Simulation summary

Within DFT-r2SCAN, FeMnCrGe (F-43m) is found to have an atomic volume of 12.6 Å³/atom.
Within r²SCAN+rVV10, ZnMg3Po4 (P-43m) is found to have an electric field gradient asymmetry η at the polonium nucleus of 0.00.
Within DFT-HSE06, VBeF5 (C2/c) is found to have a computed min. direct gap of 3.52 eV.
Within DFT-HSE06, PaCoLiO4 (Imma) is found to have a computed min. direct gap of 4.38 eV and a computed SOC-corrected band gap of 4.22 eV.